Calculated properties

Within DFT-r2SCAN, cubic NiNb3 (221) in Pm-3n (non-spin-polarized) is found to have a work function of 3.81 eV.